Simulation summary

| Compound | Space group | Case | Theory | Remark | Effective mass of electrons [m_0] |
|---|---|---|---|---|---|
| C2N4O4S3 | C2/c | at 4.5 GPa | SCAN+rVV10 | - | 2.25 |
| Rb2NaFeBr6 | Fm-3m | - | vdW-DF2 | not the ground state; doubtful | 2.77 |